When Au2Ni4MnMgN2 (#139) (-3% biaxial strain in the (100) plane, other dimensions held) is calculated with vdW-DF-cx (remark: not the ground state), the electronic density of states near the Fermi level (within about 0.2 eV) is 0.512 states/eV per atom, the electron spin polarization in an energy window around E_F is -5.70 % and the highest spin moment of any atom is 2.978 μ_B.
When Au2Cu2SnSb (R3m) is calculated with GGA-PBEsol, the electronic density of states near the Fermi level (within about 0.2 eV) is 0.351 states/eV per atom, the direction-averaged Drude plasma frequency is 5.474 eV, the in-plane Drude plasma frequency is 5.981 eV, the ħω_p,c is 4.282 eV, the direction-averaged ρλ is 14.28 10⁻¹⁶ Ω m² and the in-plane ρλ product is 12.33 10⁻¹⁶ Ω m².
We ran WC on BaCaN4 (C2) (-3% biaxial strain in the (001) plane, other dimensions held) and found that its electronic density of states near the Fermi level (within about 0.2 eV) is 0.447 states/eV per atom.
When MnP-type WP (+1% biaxial strain in the (010) plane) is calculated with HSE06 hybrid DFT, the electronic density of states near the Fermi level (within about 0.2 eV) is 0.289 states/eV per atom, the total energy per atom referenced to zero strain is 5.020 meV atom⁻¹ and the average in-plane normal stress (+ tensile, − compressive) is 5.358 GPa.
We ran r2SCAN meta-GGA on CuO (#216) (+2.4% uniaxial strain along [110]) and found that its electronic density of states near the Fermi level (within about 0.2 eV) is 1.156 states/eV per atom, its Fermi-surface average of v_F is 2.816 10⁵ m/s, its total energy per atom referenced to zero strain is 0.840 meV atom⁻¹ and its stress along the uniaxial loading direction (positive for tension) is 1.118 GPa.
When Ta4CP2N (#164) (on the lattice of V4CP2N) is calculated with r2SCAN meta-GGA, the electronic density of states near the Fermi level (within about 0.2 eV) is 0.365 states/eV per atom.
We ran MS2 on SnNiAgSc (#216) and found that its electronic density of states near the Fermi level (within about 0.2 eV) is 0.402 states/eV per atom and its Fermi-surface average of v_F is 4.628 10⁵ m/s.
We ran r2SCAN+rVV10 on PbSi3C3Sn (#6) and found that its electronic density of states near the Fermi level (within about 0.2 eV) is 0.284 states/eV per atom.
When VCrC (P3m1) is calculated with PBEsol+SOC, the electronic density of states near the Fermi level (within about 0.2 eV) is 0.563 states/eV per atom.
We ran r2SCAN meta-GGA on MoSi2-type Pd2Hf and found that its electronic density of states near the Fermi level (within about 0.2 eV) is 0.570 states/eV per atom and its Fermi-surface average of v_F is 4.330 10⁵ m/s.
We ran HSE06 hybrid DFT on Ta6C3N (#146) and found that its electronic density of states near the Fermi level (within about 0.2 eV) is 0.369 states/eV per atom.
We ran WC on GaTi (#63) and found that its electronic density of states near the Fermi level (within about 0.2 eV) is 0.754 states/eV per atom and its Fermi-surface average of v_F is 3.739 10⁵ m/s.